{"formula": "CsClF6", "sg": "No. 166", "case": "+1% uniaxial strain parallel to [11-20]", "xc": "r2SCAN meta-GGA", "static dielectric constant ε_0": 7.6}
{"formula": "Si2Te3S", "sg": "C2", "xc": "GGA-PBEsol", "remark": "doubtful", "static dielectric constant ε_0": 11.6}
{"formula": "GaVO4", "sg": "C2/m", "xc": "GGA-PBEsol", "static dielectric constant ε_0": 44.7}
{"formula": "KLaSnF6", "sg": "P3", "xc": "r2SCAN meta-GGA", "static dielectric constant ε_0": 16.7}
{"formula": "Cs5CuO2Te", "sg": "No. 123", "case": "at 0.5 GPa", "xc": "GGA-PBEsol", "remark": "doubtful", "static dielectric constant ε_0": 11.2}
{"formula": "NaAl2S3I", "sg": "Cm", "case": "-2.25% biaxial strain in the (001) plane", "xc": "GGA-PBEsol", "static dielectric constant ε_0": 6.9}
{"formula": "Cd2BiSbO6", "sg": "No. 148", "case": "using the Zn2BiSbO6 cell parameters", "xc": "r2SCAN meta-GGA", "static dielectric constant ε_0": 24.3}
{"formula": "LaSi2TaO8", "sg": "No. 82", "xc": "GGA-PBEsol", "static dielectric constant ε_0": 22.1}
{"formula": "CaHe2TiF6", "sg": "No. 225", "xc": "r2SCAN meta-GGA", "static dielectric constant ε_0": 6.0}
{"formula": "CaPdO3", "sg": "No. 182", "xc": "GGA-PBEsol", "static dielectric constant ε_0": 10.6}
{"formula": "NaAlGeO4", "sg": "No. 82", "case": "using the NaGaGeO4 cell parameters", "xc": "GGA-PBEsol", "static dielectric constant ε_0": 6.4}
{"formula": "beta-Y2Si2O7", "sg": "C2/m", "case": "+2% biaxial strain in the (001) plane", "xc": "r2SCAN meta-GGA", "static dielectric constant ε_0": 9.1}